Calculated properties

## Sc2MoAl2Ga [C2/m], shear strain of +5.4% between the [010] and [100] directions
PBEsol results
remark: without LO-TO splitting
top zone-centre optical mode: 439 cm⁻¹

## Ba3Ca4O7 [Immm]
MACE-MPA-0 (machine-learned potential) results
volume per atom: 18 A^3/atom

## ilmenite-type MnNiO3 [R-3], under biaxial strain of -1% in the (0001) plane
r2SCAN+rVV10 results
net magnetic moment μ: 0.2 μB/atom
experimental value: unstrained MnNiO3 (R-3): saturation moment per atom = 0.152 μB (0 K)

## La3As2 [C2/m]
r2SCAN results
density of states within about 0.4 eV of the Fermi energy: 0.773 states/eV per atom
maximum phonon frequency at Γ (simulation cell): 175.5 cm⁻¹

## YTa2Rh3 [P4/mmm]
LDA results
volume per atom: 17 A^3/atom

## NaLaTi2O6 [R3]
PBEsol results
cell length a: 5.450 Å
unit-cell parameter c: 13.32 Å
density: 5.142 g/cm³
mean nearest-neighbour (NN) spacing: 2.002 Å

## ZrTiS2Se2 [P3m1]
PBEsol+DMFT results
computed band gap: 0.2 eV

## Pd2Tl3 [P-3m1], -2.4% biaxial (10-10) strain at constant perpendicular cell length
PET-OMat-S (machine-learned potential) results
minimum optical phonon frequency ω_min at the Γ point (imaginary modes negative): 52.15 cm⁻¹

## NiPTe [P3m1]
LDA results
volume per atom: 17 A^3/atom

## antiperovskite Mg3NBi
PET-OMat-S+D3(BJ) (machine-learned potential) results
volume per atom: 17 A^3/atom

## TaTiGe [I4/mmm]
HSE12s results
density of states within about 0.2 eV of the Fermi energy: 0.409 states/eV per atom

## MgZrSb [P4/nmm]
PET-OMAD-S (machine-learned potential) results
remark: without LO-TO splitting
top zone-centre optical mode: 238 cm⁻¹

## Sc3CuRh2Ga3 [P-62m]
v2-sregTM results
density of states within about 0.2 eV of the Fermi energy: 0.619 states/eV per atom

## BaSr2PbSb2O [I4mm]
r2SCAN results
enthalpy of formation: -1.5 eV atom⁻¹

## Al3PAsSb [Cm]
PET-OMAD-S (machine-learned potential) results
enthalpy of formation: -0.3 eV atom⁻¹

## CsCu4P3 [R-3m]
PBEsol results
c33: 133.0 GPa
c44: 28.75 GPa
Poisson's ratio (Hill): 0.315
longitudinal acoustic velocity (polycrystalline average): 4.429 km s⁻¹
transverse acoustic velocity v_T in polycrystalline form: 2.303 km s⁻¹
elastic Debye temperature θ_D: 293.1 K

## Mg2Nb2S7 [C2/m]
MS1 results
CBM effective mass: 0.53 m₀

## TaSi2C3 [P3m1]
r2SCAN results
density: 6.492 g/cm³
mean nearest-neighbour (NN) spacing: 1.931 Å
cell length a: 3.165 Å
unit-cell parameter c: 8.056 Å
avg. NN distance at the Ta site (4 neighbors): 2.073 Å

## CsRbBr2F2 [I4mm], under an applied pressure of 3 GPa
PBEsol results
computed smallest direct gap: 2.531 eV

## CsNbS2 [P-6m2]
GW (G0W0@HSE06) results
computed smallest direct gap: 1.455 eV

## NaCl-type molybdenum mononitride
HSE03 results
computed band gap: 0.0 eV
experimental value: band gap = 0 eV (B1, a metal, no gap)

## CaWS4 [I41/a]
r2SCAN results
remark: doubtful
static dielectric constant κ: 20

## BaNa2Y [P4/mmm]
r2SCAN results
remark: without LO-TO splitting
top zone-centre optical mode: 145 cm⁻¹

## La2GaAl2Ge [P-6m2]
HSE06 results
bulk modulus K: 74 GPa